GGA-PBEsol run on SrAl₂P₂ in R3̄m finished: bulk modulus K = 67 GPa
EV93 run on Cs2SnCd2Te4 in C2/m finished: calculated min. direct gap = 1.441 eV